Computed values

HSE06 on r2SCAN geometries predicts that slip by 1/2[1-10] on the (111) plane in C (carbon) (space group No. 227) (shuffle set, 3% compressive strain normal to the slip plane, including work against the constant normal stress) (remark: not checked against measurements) has a unstable stacking fault energy (also relaxed sideways) of 11348 mJ/m².
LDA on r2SCAN geometries predicts that slip by 1/3[1-100] on the (0001) plane in GaN (gallium mononitride) (space group No. 186) (glide set, ε∥ = −2% (biaxial, in the slip plane, tension positive)) (remark: not checked against measurements) has a unstable stacking fault energy (relaxed only along the normal) of 2147 mJ/m² and a fault energy after the whole slip (relaxed only along the normal) of 37.7 mJ/m².
LDA on r2SCAN geometries gives slip by 1/2[1-10] on the (111) plane in Si (elemental silicon) (space group No. 227) (shuffle set, free-electron concentration of 10×10²⁰ cm⁻³) (remark: not checked against measurements) a unstable stacking fault energy (relaxed only along the normal) of 1339 mJ/m².
LDA on r2SCAN geometries predicts that slip by 1/3[-12-10] on the (10-10) plane in Ge (germanium) (space group No. 194) (glide between the more closely spaced pair of atomic layers, 1.15 Å apart) (remark: not checked against measurements) has a unstable stacking fault energy (also relaxed sideways) of 1754 mJ/m².